First-principles data

r2SCAN gives a free-standing (111) slab, 0.78 nm thick, of ruthenium monoaluminide (Pm-3m, No. 221) (9 atomic layers, Al-terminated on both sides, ordered F adlayer of 6.5 atoms/nm² on the top surface) (remark: not checked against measurements) an adsorption energy per F atom (against ½ F2, negative if bound, without zero-point energy) of -4.31 eV.
RPBE on rescaled r²SCAN geometries predicts that a free-standing (110) slab, 0.67 nm thick, of elemental rhodium (Fm-3m, No. 225) (5 layers of atoms, upper face decorated with ordered fluorine adatoms at an areal density of 9.8 nm⁻²) (remark: not checked against measurements) has an adsorption energy per F atom (against ½ F2, negative if bound, without zero-point energy) of -2.29 eV.
r2SCAN gives a free-standing (0001) slab, 1.11 nm thick, of molybdenum monophosphide (P-6m2, No. 187) (7 atomic layers, Mo-terminated on both sides, ordered F adlayer of 5.5 atoms/nm² on the top surface) (remark: not checked against measurements; magnetic here, unlike the bulk, perhaps spuriously) an adsorption energy per F atom (against ½ F2, negative if bound, without zero-point energy) of -4.29 eV.
r2SCAN gives a free-standing (111) slab, 3.07 nm thick, of cobalt disilicide (Fm-3m, No. 225) (slab of 30 atomic layers cleaved to leave Si 0.77 Å above the underlying Co plane on each face, upper face carrying an ordered array of 8.2 F adatoms per nm²) (remark: not checked against measurements) an adsorption energy per F atom (against ½ F2, negative if bound, without zero-point energy) of -4.07 eV.
RPBE on rescaled r²SCAN geometries predicts that a free-standing (100) slab, 1.29 nm thick, of nickel monoaluminide (Pm-3m, No. 221) (9 atomic layers, Al-terminated on both sides, ordered F adlayer of 6.1 atoms/nm² on the top surface) (remark: not checked against measurements) has an adsorption energy per F atom (against ½ F2, negative if bound, without zero-point energy) of -4.47 eV.
RPBE on rescaled r²SCAN geometries gives a free-standing (111) slab, 1.24 nm thick, of copper (Fm-3m, No. 225) (6 layers of atoms, upper face decorated with ordered fluorine adatoms at an areal density of 9 nm⁻²) (remark: not checked against measurements) an adsorption energy per F atom (against ½ F2, negative if bound, without zero-point energy) of -2.44 eV.
RPBE on rescaled r²SCAN geometries predicts that a free-standing (111) slab, 1.89 nm thick, of scandium trialuminide (Pm-3m, No. 221) (8 layers of atoms, upper face decorated with ordered fluorine adatoms at an areal density of 3.5 nm⁻²) (remark: not checked against measurements) has an adsorption energy per F atom (against ½ F2, negative if bound, without zero-point energy) of -4.13 eV.
RPBE on rescaled r²SCAN geometries predicts that a free-standing (001) slab, 0.84 nm thick, of nickel monosilicide (Pnma, No. 62) (slab of 12 atomic layers cleaved to leave Si 0.59 Å above the underlying Ni plane on each face, upper face carrying an ordered array of 5.9 F adatoms per nm²) (remark: not checked against measurements) has an adsorption energy per F atom (against ½ F2, negative if bound, without zero-point energy) of -4.24 eV.